Crystal	Space group	Case	lab value	Functional	Calculated lowest direct band-gap energy E_dir [eV]
wurtzite AlN	P63mc	under biaxial strain of -2.4% in the (10-10) plane	unstrained AlN (wurtzite, P63mc): band gap 6.28 eV (300 K)	HSEsol	5.500
MgBa2Cl4I2	I4/mmm	-	-	DFT (PBEsol)	3.552
Cu3AgO2	R-3m	-	-	DFT (PBEsol)	0.780
SnSiO4	Cmmm	-1% biaxial strain in the (001) plane	-	GW (G0W0 from PBEsol)	4.367